| formula | symmetry | case | theory | remark | top optical phonon [cm-1] |
|---|---|---|---|---|---|
| Te$_2$Se | P6$_3$mc, No. 186 | +3% uniaxial strain along [1-100] | HSE06+D3 | without LO-TO splitting | 205 |
| MnZn$_5$ | Cmmm, No. 65 | - | GGA-PBEsol | without LO-TO splitting | 235 |
| CdZnSeTe | P3m1, No. 156 | - | HSE | without LO-TO splitting | 220 |
| Zr$_3$Sc$_2$Zn | P4/mmm, No. 123 | - | r²SCAN | without LO-TO splitting | 182 |